DFT results

compound	space group	method	remark	result
RbLiSrCl4	P21/m	r2SCAN+rVV10	-	quadrupole coupling size (Li) 0.040 MHz; highest NQR line (Li) 0.020 MHz; field gradient Vzz (Sr) 4.53 ×10²¹ V/m²; field gradient's asymmetry (Sr) 0.62; quadrupole coupling size (Sr) 33.4 MHz; highest NQR line (Sr) 5.39 MHz
BiSr2KF8	I4/mmm	r2SCAN	-	volume 16.2 Å³ per atom
IrCuPbO5	C2/c	r2SCAN	-	sizes of spin moments (with spin-orbit coupling, Cu) 0.46 μB; sizes of spin moments (with spin-orbit coupling, Ir) 0.29 μB
BaZnSe2O8	R-3	r2SCAN	-	nearest neighbours (Se–O) 1.65 Å; nearest neighbours (Zn–O) 2.09 Å; nearest neighbours (Ba–O) 2.94 Å
Sn2AlPd4Ca	R-3m	r2SCAN	-	interband ε2 (0.5 eV) 39; interband ε2 (0.75 eV) 22; interband ε2 (1 eV) 17; interband ε2 (1.25 eV) 13; interband ε2 (1.5 eV) 11; interband ε2 (2 eV) 11
AlV2Ta	P4/mmm	r2SCAN	-	plasma frequency 2.50 eV; rms Fermi velocity 3.90 ×10⁵ m/s; resistivity times mean free path 32.3 ×10⁻¹⁶ Ω m²; lowest plasma frequency 2.30 eV; highest plasma frequency 2.87 eV; resistivity times mean free path along best axis 26.0 ×10⁻¹⁶ Ω m²
Ni2MgSi2	Cmcm	r2SCAN	-	nearest neighbours (Ni–Si) 2.26 Å; nearest neighbours (Mg–Ni) 2.72 Å
V2TaC	Cmcm	r2SCAN	metallic, and in good metals electrons carry most of the heat	electronic thermal conductivity by Wiedemann Franz at 300 K 51 W/(m K); bulk over shear modulus 1.65; longitudinal sound speed 6.86 km/s; transverse sound speed 3.98 km/s; mean sound speed 4.41 km/s; Debye temperature 578 K; minimum lattice thermal conductivity 1.6 W/(m K)